DFT results

crystal  space group  theory  effective mass of electrons [m_e]
GaAlBAs3  P3m1  SCAN  0.12
Cd2Zn3STe4  R3m  r²SCAN+rVV10  0.13